Simulation summary

At the r2SCAN with spin-orbit coupling level, Cu2ZnSiTeSe3 (Cm) shows a VB-edge spin splitting Δv from r2SCAN of 2 meV, a r²SCAN linear spin-splitting constant α_VBM of 0.16 eV Å, a r2SCAN Rashba fraction of the VBM spin texture of 60 %, a r2SCAN share of the spin texture along one axis near the VBM of 70 % and a r2SCAN overall share of valence-band-edge spins along a single axis of 59 %. At the r2SCAN with spin-orbit coupling level, CuAlSeS (I2_12_12_1, no. 24) shows a VB-edge spin splitting Δv from r2SCAN of 0.000 meV, a r²SCAN linear spin-splitting constant α_VBM of 0.07 eV Å, a r2SCAN Rashba fraction of the VBM spin texture of 0.00 %, a r2SCAN share of the spin texture along one axis near the VBM of 47 % and a r2SCAN overall share of valence-band-edge spins along a single axis of 47 %.